Simulation summary

r2SCAN on r2SCAN+rVV10 geometries predicts that the adsorbed product of the step O-H* + Hf(NMe2)4 → O-Hf(NMe2)3* + HNMe2 on hydroxylated wurtzite ZnO(0001), with 5.6 bridging OH per nm² (coverage 0.92 per nm²) (remark: the slab has an unscreened polarization field; the product may have lower forms) has an adsorbate-induced vacuum level shift relative to the adsorbate-free surface of 0.96 eV.

rev-vdW-DF2 gives TiF4 adsorbed on the (131) surface of C54-phase TiSi2 with mixed Si/Ti termination (lattice parameters a < b < c) (remark: some starts fell apart, so it may be short-lived) a change in zero-point vibrational energy (ZPVE) upon adsorption of 0.01 eV, a net Bader charge of the adsorbate of -0.65 e, an adsorption-induced work function change at a coverage of one adsorbate per 1.11 nm² of 0.99 eV and a highest unscaled harmonic adsorbate frequency ω_max of 698 cm^-1.

r2SCAN-D4/SMD//B3LYP-D4 gives the aqueous cleavage of the Ge-Si bond of Ge(SiH3)(OH)2-SiH3 (a cluster model of SiGe) by water (helped by HF) (3 further explicit waters, etchant at 1 mol/L, direct path with no adduct) (remark: this method missed its lab check) a free energy of the pre-reaction complex with respect to the isolated reactants at 25 °C of 11.7 kJ mol⁻¹, a ΔG‡ relative to separated reactants (Ge-O forming, Ge-Si breaking, H transfer, 25 °C) of 150.7 kJ mol⁻¹ and a free energy of the product complex with respect to the isolated reactants at 25 °C of -7.0 kJ mol⁻¹.

ωB97M-V/C-PCM//B3LYP-D4 gives the aqueous cleavage of the Si-Si bond of SiH-Si across the dimer of a nine-atom cage cut from Si(100) and capped with H (a cluster model of silicon) by F⁻ (associative attack at 1 molar etchant, with 3 more water molecules included explicitly) (remark: this method missed its lab check) a Gibbs free energy barrier at 25 °C (largest rise from the reactants or any preceding minimum) of 78.8 kJ mol⁻¹ and a log10 of the per-bond transition state theory rate in s⁻¹ at 25 °C in 1 M etchant of -1.0.

r2SCAN+rVV10//rev-vdW-DF2 predicts that AlH2(N(CH3)3)* → AlH2* + N(CH3)3* on the Cu(111) surface (remark: this method puts whole depositions too far uphill) has a reaction energy at infinite separation of the adsorbed species of 0.35 eV.

r2SCAN+rVV10//rev-vdW-DF2 predicts that the reaction cyclo[CH2CHCHCHCHCH]* → C6H6* + H* on Mo/N-terminated β-Mo2N(001) (remark: the same calculation in rev-vdW-DF2 missed its lab check) has a forward activation barrier from the adsorbed reactant of 0.25 eV.

PBEsol ΔSCF on r2SCAN+rVV10 geometries gives a C atom (bonded to H, 2 C and Hf; one of 10 alike) of intact adsorbed HfCp2Cl2 on clean Mo(110) (coverage 0.89 × 10¹⁴ cm⁻²) (remark: its lab check passed, but had no case like this; at best metastable, as a reacted form is lower; a charge-transfer final state, so the main line may lie higher) a C 1s binding energy (referenced to the Fermi level, calibrated to one measured line) of 285.15 eV.

PBE0-D3(BJ)//ωB97X-D3(BJ) predicts that gaseous IrI2⁻ (triplet, anion of: iridium diiodide) (remark: the singlet is spin-contaminated, so the true gap is probably about twice this) has a singlet energy relative to the triplet (without ZPE) of 0.38 eV.